Simulation summary

PBE0-D3(BJ)//ωB97X-D3(BJ) run on dissociative electron attachment to gas-phase TaF4Cl yielding TaF3Cl⁻ + F (remark: not checked against measurements) finished: thermodynamic threshold energy at 0 K = 4.00 eV
ωB97M-V//ωB97X-D3(BJ) run on dissociative electron attachment to gas-phase (CF3)2CHOH yielding CF3CH(CF2)OH⁻ + F, parent molecule: hexafluoroisopropanol (remark: not checked against measurements) finished: thermodynamic threshold energy at 0 K = 3.62 eV
ωB97M-V//ωB97X-D3(BJ) run on the gas-phase ion-pair formation e⁻ + AsOBr3 → AsBr3⁺ + O⁻ + e⁻ (remark: not checked against measurements) finished: thermodynamic threshold energy at 0 K = 11.20 eV
ωB97M-V//ωB97X-D3(BJ) run on gas-phase dissociative electron attachment e⁻ + GeMe4 → GeMe3⁻ + CH3 (remark: not checked against measurements) finished: thermodynamic threshold energy at 0 K = 2.22 eV
B2GP-PLYP-D3(BJ)//ωB97X-D3(BJ) run on the gas-phase ion-pair formation e⁻ + RuBr(CO)4 → Ru(CO)4⁺ + Br⁻ + e⁻ (remark: not checked against measurements) finished: thermodynamic threshold energy at 0 K = 6.77 eV
ωB97M-V//ωB97X-D3(BJ) run on dissociative electron ionisation of an isolated TeHBr molecule giving neutral TeBr, H⁺ and 2 outgoing electrons (remark: not checked against measurements) finished: thermodynamic threshold energy at 0 K = 15.97 eV
PBE0-D3(BJ)//ωB97X-D3(BJ) run on gas-phase dissociative electron attachment e⁻ + SiPhCl2 → SiCl2 + Ph⁻ (remark: not checked against measurements) finished: thermodynamic threshold energy at 0 K = 1.67 eV
B2GP-PLYP-D3(BJ)//ωB97X-D3(BJ) run on dissociative electron ionisation of an isolated MnOCl molecule giving neutral MnCl, O⁺ and 2 outgoing electrons (remark: not checked against measurements) finished: thermodynamic threshold energy at 0 K = 17.42 eV
ωB97M-V//ωB97X-D3(BJ) run on gas-phase dissociative ionization e⁻ + TiCl3(OtBu) → TiCl3⁺ + OtBu + 2 e⁻ (remark: not checked against measurements) finished: thermodynamic threshold energy at 0 K = 13.20 eV
B2GP-PLYP-D3(BJ)//ωB97X-D3(BJ) run on ionizing electron–NbO(NH2)3 collision producing NbO(NH2)2 + NH2⁺ + 2e in the gas phase (remark: not checked against measurements; a structure keeps a stray imaginary mode) finished: thermodynamic threshold energy at 0 K = 15.13 eV
PBE0-D3(BJ)//ωB97X-D3(BJ) run on the gas-phase dissociative ionization e⁻ + Nb(NtBu)Br2 → Nb(NtBu)Br⁺ + Br + 2 e⁻ (remark: not checked against measurements) finished: thermodynamic threshold energy at 0 K = 11.02 eV
B2GP-PLYP-D3(BJ)//ωB97X-D3(BJ) run on dissociative electron attachment to gas-phase SOF2 yielding SOF⁻ + F (remark: not checked against measurements) finished: thermodynamic threshold energy at 0 K = 2.59 eV
B2GP-PLYP-D3(BJ)//ωB97X-D3(BJ) run on the gas-phase dissociative ionization e⁻ + Htfac → CH3C(O)CHC(CF2)OH + F⁺ + 2 e⁻, parent molecule: trifluoroacetylacetone (enol) (remark: this method's mean absolute error is over its lab check's limit) finished: thermodynamic threshold energy at 0 K = 22.26 eV
B2GP-PLYP-D3(BJ)//ωB97X-D3(BJ) run on gas-phase dissociative electron attachment e⁻ + Zr(NH2)(NMe2)2 → Zr(NH2)(NMe2)⁻ + NMe2 (remark: not checked against measurements; spin-contaminated) finished: thermodynamic threshold energy at 0 K = 3.67 eV
r2SCAN-D4//ωB97X-D3(BJ) run on gas-phase dissociative electron attachment e⁻ + TiCl3(StBu) → TiCl2(StBu)⁻ + Cl (remark: not checked against measurements) finished: thermodynamic threshold energy at 0 K = 2.75 eV
B2GP-PLYP-D3(BJ)//ωB97X-D3(BJ) run on gas-phase ion-pair formation e⁻ + Hf(EtCp)(NMe2)3 → Hf(NMe2)3⁺ + EtCp⁻ + e⁻ (remark: not checked against measurements) finished: thermodynamic threshold energy at 0 K = 7.95 eV
ωB97M-V//ωB97X-D3(BJ) run on gas-phase dissociative ionization e⁻ + RuCpCl → RuCl + Cp⁺ + 2 e⁻ (remark: not checked against measurements; unsure, as CCSD(T) disagrees) finished: thermodynamic threshold energy at 0 K = 12.55 eV
B2GP-PLYP-D3(BJ)//ωB97X-D3(BJ) run on the gas-phase dissociative ionization e⁻ + GaH(OiPr) → GaH⁺ + OiPr + 2 e⁻ (remark: not checked against measurements) finished: thermodynamic threshold energy at 0 K = 10.86 eV
ωB97M-V//ωB97X-D3(BJ) run on gas-phase ion-pair formation e⁻ + RuCp(SiH3)(CO)2 → RuCp(CO)2⁺ + SiH3⁻ + e⁻ (remark: not checked against measurements) finished: thermodynamic threshold energy at 0 K = 8.48 eV
CCSD(T)//ωB97X-D3(BJ) run on Al(OAc)(g) + e⁻ → Al(g) + OAc⁻(g) (remark: not checked against measurements) finished: thermodynamic threshold energy at 0 K = 2.18 eV
PBE0-D3(BJ)//ωB97X-D3(BJ) run on the gas-phase dissociative electron attachment e⁻ + InCl2(OCH2CF3) → InCl2⁻ + OCH2CF3 (remark: not checked against measurements) finished: thermodynamic threshold energy at 0 K = -0.32 eV
r2SCAN-D4//ωB97X-D3(BJ) run on the gas-phase dissociative ionization e⁻ + TiF4(NCMe) → TiF3(NCMe)⁺ + F + 2 e⁻, NCMe: acetonitrile (remark: not checked against measurements) finished: thermodynamic threshold energy at 0 K = 12.21 eV
B2GP-PLYP-D3(BJ)//ωB97X-D3(BJ) run on dissociative electron ionisation of an isolated SiOI molecule giving neutral SiO, I⁺ and 2 outgoing electrons (remark: not checked against measurements) finished: thermodynamic threshold energy at 0 K = 10.83 eV
r2SCAN-D4//ωB97X-D3(BJ) run on electron-capture-induced dissociation of vapor-phase B(SH) into SH and B⁻ (remark: not checked against measurements) finished: thermodynamic threshold energy at 0 K = 3.49 eV
CCSD(T)//ωB97X-D3(BJ) run on gas-phase dissociative electron attachment e⁻ + NEtMe → CH3NCHCH3 + H⁻, parent molecule: ethylmethylaminyl radical (remark: not checked against measurements) finished: thermodynamic threshold energy at 0 K = 0.50 eV
CCSD(T)//ωB97X-D3(BJ) run on SnF2(OH)⁺ + OH + 2e⁻ channel in electron ionization of gas-phase SnF2(OH)2 (remark: not checked against measurements) finished: thermodynamic threshold energy at 0 K = 13.16 eV
B2GP-PLYP-D3(BJ)//ωB97X-D3(BJ) run on the gas-phase dissociative ionization e⁻ + WOCl3 → WCl3⁺ + O + 2 e⁻ (remark: not checked against measurements; a ground state's spin is unsure) finished: thermodynamic threshold energy at 0 K = 15.41 eV
CCSD(T)//ωB97X-D3(BJ) run on gas-phase dissociative electron attachment e⁻ + ZnEt(vinyl) → ZnEt⁻ + C2H3 (remark: not checked against measurements) finished: thermodynamic threshold energy at 0 K = 2.70 eV
B2GP-PLYP-D3(BJ)//ωB97X-D3(BJ) run on electron-induced dipolar dissociation of gaseous WCl5(SH) into Cl⁻ and rearranged WCl4(SH)⁺ (remark: not checked against measurements) finished: thermodynamic threshold energy at 0 K = 6.22 eV
B2GP-PLYP-D3(BJ)//ωB97X-D3(BJ) run on the gas-phase dissociative ionization e⁻ + Zr(NH2)3(NMe2) → Zr(NH2)2(NMe2)⁺ + NH2 + 2 e⁻ (remark: not checked against measurements) finished: thermodynamic threshold energy at 0 K = 9.72 eV
r2SCAN-D4//ωB97X-D3(BJ) run on the gas-phase dissociative electron attachment e⁻ + CrO2H(OiPr) → CrO2H⁻ + OiPr (remark: not checked against measurements; the double hybrid and the other functionals disagree) finished: thermodynamic threshold energy at 0 K = 1.14 eV
B2GP-PLYP-D3(BJ)//ωB97X-D3(BJ) run on electron-impact cracking of SiHCl gas to SiH⁺ + Cl + 2e⁻ (remark: not checked against measurements) finished: thermodynamic threshold energy at 0 K = 12.22 eV